DFT results

At the r²SCAN level, MnFe3Pd12 (P4/mmm) shows a mean Bader charge (Mn) of 0.95 e, a mean Bader charge (Fe) of 0.85 e and a mean Bader charge (Pd) of -0.29 e.
At the r²SCAN level, chalcopyrite BeGeAs2 shows a gap slope with pressure of -18.6 meV/GPa, a computed gap slope with log volume of 1.43 eV, a computed least direct gap slope with log volume of 1.64 eV and a hydrostatic bulk modulus of 77.0 GPa.
According to r2SCAN+rVV10, monoclinic BiAsTe3 (P21/m, no. 11) has a bulk over shear modulus of 2.09, a longitudinal sound speed of 2.68 km/s, a transverse sound speed of 1.45 km/s, a mean sound speed of 1.62 km/s, a Debye temperature of 150 K and a minimum lattice thermal conductivity of 0.30 W/(m K).
According to r2SCAN+rVV10, monoclinic ErCl3 (C2/m, no. 12) has a hole mass (at 2° from the normal to the ab plane) of 0.89 m_e, a hole mass (at 2° from a) of 4.7 m_e and a hole mass (along b) of 5.8 m_e.
At the r²SCAN level, cubic TiV3 (Fm-3m, no. 225) shows a net magnetic moment of 0.22 μB/atom.
At the r2SCAN+rVV10 level, monoclinic PaH3F9 (Cc, no. 9) shows a mean Bader basin volume (Pa) of 14.6 Å³, a mean Bader basin volume (H) of 0.9 Å³ and a mean Bader basin volume (F) of 15.4 Å³.
At the r²SCAN level, triclinic SrAg(SO4)2 (P-1, no. 2) shows a field gradient Vzz (Ag) of -14.3 ×10²¹ V/m², a field gradient's asymmetry (Ag) of 0.27, a field gradient Vzz (Sr) of -3.13 ×10²¹ V/m², a field gradient's asymmetry (Sr) of 0.33, a quadrupole coupling size (Sr) of 23.1 MHz and a highest NQR line (Sr) of 3.81 MHz.
At the r²SCAN level, BaYB12 (P4/mmm) shows a mean Bader charge (Ba) of 1.38 e, a mean Bader charge (Y) of 1.97 e and a mean Bader charge (B) of -0.28 e.
At the r²SCAN level, CuAu6Ga (I4/mmm) shows an interband ε2 (3 eV) of 8.4 and an interband ε2 (5 eV) of 4.9.
At the r²SCAN level, cubic ZrCoRhAl (F-43m, no. 216) shows a largest spin moment within a sphere of 1.43 μB.
At the r2SCAN+rVV10 level, monoclinic Sr2Ca3Sb4 (P21/c, no. 14) shows an elastic constant (C11) of 65.5 GPa, an elastic constant (C12) of 20.8 GPa, an elastic constant (C13) of 22.3 GPa, an elastic constant (C22) of 74.4 GPa, an elastic constant (C23) of 29.0 GPa and an elastic constant (C33) of 81.8 GPa.
At the r2SCAN+rVV10 shifted to the HSE06 gap level, CsRbTiBr6 (P312) shows an onset of direct absorption at 1 per μm of 2.90 eV, a computed onset above band gap of 0.01 eV, an onset of direct absorption at 10 per μm of 2.96 eV, a direct absorption at 589 nm of 0.00 per μm and an efficiency of an ideal solar cell 0.5 μm thick by direct absorption of 5.8 %.